r²SCAN predicts that Ni2Si (space group Pnma) (Co2Si-type structure, axes b < a < c, in shear on (010) along [100], other stresses relaxed) has a strain perpendicular to the slip plane at a shear strain of 1.4% of 0.0 %, a strain perpendicular to the slip plane at a shear strain of 3.5% of 0.2 %, a strain perpendicular to the slip plane at a shear strain of 7% of 0.8 %, a strain perpendicular to the slip plane at a shear strain of 10.5% of 1.7 %, a strain perpendicular to the slip plane at a shear strain of 11.4% of 2.0 % and a strain perpendicular to the slip plane at a shear strain of 12.2% of 2.2 %.